DFT results

Task: estimate the rev-vdW-DF2 result for NH$_{3}$* on Ir(211) at an EtCp precoverage of 1.6 nm⁻² (surface cell area 1.82 nm²) (remark: this method missed its lab check on clean surfaces; the clean surface's cell may differ in width).
Answer: change in E$_{ads}$ with respect to the pristine surface (positive = less strongly bound) 0.33 eV